Calculated properties

Calculations on LiBiGe2P4 (I-4) with PET-OMat-S (machine-learned potential) yield a formation energy from the elements of 0.0 eV atom⁻¹. With PBE, we obtain for orthorhombic GeSc$_2$Se$_2$Te$_2$ (Imm2, no. 44) (ε_[001] = -2%, uniaxial) a calculated band gap of 0.2 eV. Calculations on tetragonal scandium indium nitride ScInN$_2$ (P4/mmm, no. 123) with PW91 (remark: doubtful) yield a hole eff. mass (directional harmonic avg.) of 0.525 mₑ. Calculations on cubic Cu$_4$ICl$_3$ (P-43m, no. 215) (-3% isotropic strain within the (111) plane) with r2SCAN yield an effective mass of electrons of 0.26 mₑ. With SevenNet-l3i5 (machine-learned potential), we obtain for ScInO3 (R3c) a G$_{VRH}$ of 64.54 GPa, a Hill Young's modulus E$_H$ of 170.7 GPa, an elastic stiffness coefficient c$_{11}$ of 265.9 GPa, an elastic stiffness coefficient c$_{12}$ of 137.2 GPa, an elastic stiffness coefficient c$_{13}$ of 110.3 GPa and an elastic stiffness coefficient c$_{33}$ of 211.1 GPa. With PBEsol, we obtain for trigonal nickel zinc indium antimonide NiZnInSb (P3m1, no. 156) (+1% isotropic strain within the (0001) plane) a mean atomic volume of 19 Å³/atom. With r2SCAN+rVV10, we obtain for cubic lanthanum pyrosilicate (La$_2$Si$_2$O$_7$) (Fd-3m, no. 227) (uniaxial [001] strain of -2.4%, laterally clamped) an energy relative to the unstrained structure of 6.867 meV/atom and a uniaxial normal stress (compression negative) of -8.282 GPa. Calculations on LaTiGe (P4/nmm) with PBE yield a formation energy from the elements of -0.6 eV atom⁻¹. With PBEsol, we obtain for trigonal ZrSiC$_2$ (P3m1, no. 156) (+2% biaxial strain in (0001), no Poisson relaxation) (remark: without LO-TO splitting) a highest phonon wavenumber at q = 0 (without LO–TO splitting) of 818 cm⁻¹. With r2SCAN, we obtain for tetragonal indium aluminum arsenide In$_2$AlAs$_3$ (I-4m2, no. 119) a calculated band gap of 0.8 eV. With PBE, we obtain for Sc4Mn2Pb5 (Ibam) a net magnetic moment μ of 0.6 μ_B/atom. Calculations on tetragonal vanadium molybdenum sulfide VMoS$_5$ (I4mm, no. 107) (at 2 GPa) with PET-OMAD-S (machine-learned potential) yield a mean atomic volume of 28 Å³/atom. With MS2, we obtain for tetragonal indium scandium aluminum nitride InSc$_4$Al$_2$N$_7$ (I4mm, no. 107) (remark: doubtful: it includes the strain energy of another functional's geometry) a formation energy from the elements of -1.4 eV atom⁻¹. With r2SCAN, we obtain for a two-dimensional (2D) nanosheet of magnesium lead oxide MgPbO$_2$ (remark: doubtful) an ionisation energy of 5.0 eV. With PET-OMat-S (machine-learned potential), we obtain for rhombohedral magnesium nickel titanium oxide MgNiTi$_2$O$_6$ (R3, no. 146) (at 7.5 GPa) a mean atomic volume of 10 Å³/atom. Calculations on rhombohedral titanium vanadium carbide Ti$_4$VC$_5$ (R-3m, no. 166) with PBEsol yield a formation energy from the elements of -0.9 eV atom⁻¹.